formula; case; functional; result
Cl substituting for Si at the Σ11 (113)[1-10] symmetric tilt grain boundary in fluorite CoSi2; solute coverage 1.07 atoms/nm²; r2SCAN; "smallest distance between an chlorine atom and any silicon atom 2.22 Å; smallest distance between an chlorine atom and any cobalt atom 2.22 Å; normal expansion relative to the clean grain boundary 0.06 Å"
Cl substituting for Mo at the (112)[1-10] symmetric tilt grain boundary in C11b MoSi2; 2.44 solute atoms per nm²; r2SCAN; "smallest distance between an chlorine atom and any silicon atom 2.45 Å; smallest distance between an chlorine atom and any molybdenum atom 2.59 Å; normal expansion relative to the clean grain boundary 0.23 Å"